First-principles data

[PBEsol on HSE06 geometries] wurtzite GaN in P63mc, As on Ga's site, charge +1, spin 1/2, about C3v symmetry, nucleus: Ga with 4 N at 1.95 Å, 3.03 Å from the atom with the most spin (remark: this charge is never the stable one): CQ(⁶⁹Ga) = 2.04 MHz, Voronoi spin population of the atom = 0.004 electrons